Within MACE-MPA-0 (machine-learned potential), Ti₄CN₃ [No. 12] is found to have a cell volume per atom of 9.6 A^3/atom. Zr₃SiO₈ [No. 115] was studied in DFT (PBEsol), where its cell volume per atom equals 10.6 A^3/atom. Al₂PSb [No. 156] was studied in WC, where its cell volume per atom equals 24.9 A^3/atom. AgTl₄MnF₉ (silver thallium manganese fluoride) [No. 26] was studied in PBE+U, where its cell volume per atom equals 19.2 A^3/atom. Within DFT (r2SCAN), Na₃Y₃Se₅S [No. 8] (under 4 GPa) is found to have a cell volume per atom of 23.2 A^3/atom. the Cr-Ir compound CrIr₃ [No. 221] was studied in PET-OMat-S (machine-learned potential), where its cell volume per atom equals 13.9 A^3/atom. Li₂CdZnP₂ (lithium cadmium zinc phosphide) [No. 160] (-2% (0001) biaxial strain) was studied in PET-OMAD-S (machine-learned potential), where its cell volume per atom equals 16.3 A^3/atom. Within SevenNet-0 (machine-learned potential), Hf2Sn2S7Se [Cm] (-1% biaxial strain in the (001) plane) is found to have a cell volume per atom of 23.8 A^3/atom.